{"compound": "3C-silicon carbide", "system": "Te_C center, q = +2", "method": "HSE", "nearest-neighbor Te–Si distance (4 Si atoms) [angstrom]": 2.32, "force constant k of the Te–Si stretch (4 nearest Si atoms) [eV/Å²]": 16.0}